Formula  Case  Functional  Remark  Quadrupole coupling C_Q of ²H [MHz]  Field-gradient asymmetry η
amorphous InGaZnO4 cooled from the melt at 270 K/ps  H atom (of a hydroxyl; nearest O at 1.016 and 1.57 Å; its O has Ga at 1.91 Å (which has 3 O), In at 2.31 Å (6 O), In at 2.44 Å (5 O)) at interstitial H (charge -1; as a hydroxyl; nearest metals Ga at 2.3 Å, Ga at 2.6 Å, In at 2.9 Å, Ga at 2.9 Å and Zn at 3.0 Å)  r²SCAN  such values missed their lab check, which had only other elements; a learned potential made the glass; metals trap two of the electrons, and in HSE06 such forms are almost never as stable as charge +1; includes a lasting rearrangement of the glass  0.165  0.11